Compound & Symmetry & Case & Method & Remark & Longest distance from At to its first shell of neighbours [Å] \\
\hline
At$_3$Ga$_2$ & I4$_1$/amd & (110) biaxial strain, ε = +1.5% & r²SCAN & doubtful & 3.521 \\